Calculated properties

formula & symmetry & theory & atomic volume [Å³ per atom] \\
\hline
BiIr2O7 & P4_122, tetragonal & r2SCAN+rVV10 & 13 \\
CaMnO(SeO$_{3}$) & P2$_{1}$/c & r2SCAN+U & 14 \\